First-principles data

With r2SCAN, we obtain for zirconium niobium oxide (ZrNb₂O) (P4/nmm) a bulk modulus B of 193 GPa.
With r2SCAN+U+rVV10, we obtain for VOF₂ (Cmcm) a highest magnetic moment on any atom of 0.72 μ_B, a magnetisation μ0M of 0.00 T and an E(lowest non-FM order) − E(FM) of -15 meV per magnetic atom.
Calculations on calcium nickel palladium oxide (CaNi₂PdO₆) (Cmmm) with r2SCAN+U yield a mass per unit volume of 5.72 g/cc, a decomposition energy ΔEd (compound minus competing phases) of 141 meV/atom and a DOS(EF) of 0.31 per eV per atom.
Calculations on Cu₂CdSnTe₃S (Cm) with Boltzmann equation in r2SCAN+rVV10 yield a coherence fraction κC/(κP + κC) at 300 K in vdW-corrected r2SCAN of 2.00 %, a r2SCAN Boltzmann-transport lattice thermal conductivity anisotropy (highest/lowest direction) at 300 K of 1.34, a smallest principal value of the lattice thermal conductivity tensor at 300 K from the Boltzmann transport equation with r²SCAN of 3.30 W/m·K, a mean relative phonon linewidth at 300 K (dispersion-corrected r2SCAN) of 2.1 % and an average lattice thermal conductivity at 300 K from the Boltzmann transport equation with r2SCAN of 3.93 W/m·K.
With r2SCAN, we obtain for a (0001) slab of Bi₂In₂Ga₃SnO₁₁ (P3m1) a γ_surf of 0.37 J/m².
With r2SCAN, we obtain for beryllium scandium titanium oxide (BeSc₂TiO₆) (Pnma) a shear modulus of 97 GPa and an elastic modulus of 249 GPa.
With HSEsol, we obtain for LaSbSiO₆ (P6̄c2) a calculated Eg of 5.84 eV.
Calculations on FeCoP2 (Pmn21) with r2SCAN yield a bulk modulus B of 217 GPa.
Calculations on LiAl3Si6 (Pmma) with r2SCAN yield a bulk modulus B of 85 GPa.
With r2SCAN, we obtain for NaTa₃Ir₃CuSnGeSb₂ (R3m) a V/N of 19.5 Å^3/atom.
Calculations on Li3B2C6 (P6/mmm) with r2SCAN yield a r2SCAN electron-phonon resistivity at 300 K in the lowest-resistivity direction of 7.81 μΩ-cm, a ratio of the largest to the smallest principal resistivity calculated with r2SCAN of 1.29, a r2SCAN electron-phonon resistivity at 77 K in the Ziman approximation of 0.33 μΩ-cm, a temperature coefficient of resistivity (TCR) due to electron-phonon scattering at 300 K of 0.605 % per K, a Drude mean free time of electrons at 300 K from the r2SCAN functional of 36.4 fs and a r2SCAN plasma frequency of 3.99 eV.
Calculations on AlGe2S4 (Fd-3m) with r2SCAN+rVV10 yield an intraband plasma frequency for a-axis polarisation of 2.57 eV, a b-axis plasma frequency of 2.57 eV, a c-axis plasma frequency of 2.57 eV and a maximum plasma frequency over all directions of 2.57 eV.